Simulation summary

HISS predicts that Hf on the Ti site (HfTi) (14-fold site) in Bi2MoTi5 (space group I4/mmm, #139) (1/20 substitution) has a DOS within ~0.4 eV of EF of 0.471 states/eV per atom.
PET-OMat-S (machine-learned potential) predicts that a neutral vacancy on the Ba sublattice (VBa) in BaNaBO3 (space group C2/m, #12) (48-atom supercell, elemental reference states) has an energy of formation of 7.43 eV.
r2SCAN+D3(BJ) predicts that TaMo2VS8 (space group P-6m2, #187) has a DOS within ~0.4 eV of EF of 0.216 states/eV per atom, a spin polarisation in the vicinity of the Fermi level of -24.06 % and a maximum site-projected spin moment of 1.098 μB.
r2SCAN predicts that a neutral vacancy on the O sublattice (VO) (site 1 of 3) in Mn3TeO8 (space group C2/m, #12) (36-atom supercell, elemental reference states) (remark: not the ground state) has an energy of formation of 3.19 eV.
r2SCAN predicts that Zn on the Mg site (ZnMg) (site 2 of 2) in beta-magnesium molybdate (1/4 substitution) has a substitutional energy of 3.23 eV.
r2SCAN+rVV10 predicts that Co6Al3Ga5 (space group Pm) has a DOS within ~0.4 eV of EF of 0.684 states/eV per atom.
MS-B86bl gives mullite-type Fe4Bi2O9 (remark: not the ground state) a calculated largest energy gap near the Fermi level of 0.982 eV and a calculated energy separation between the highest filled and lowest empty states of 0.982 eV. In experiments on Fe4Bi2O9 (Pbam), the band gap is 2.1 eV (approximate value).
optPBE-vdW gives a (110) film of Cu4Al (about 12 Å thick ({210} on the underlying cubic axes)) a DOS within ~0.2 eV of EF of 0.314 states/eV per atom.